Computed values

crystal; space group; system; method; calculated smallest direct gap [eV]
Cs3RbNa2As2; P3m1; on the lattice of Cs3RbNa2P2; DFT-LDA; 0.216
Ag2In2Se3Te; C2; -; HISS; 1.271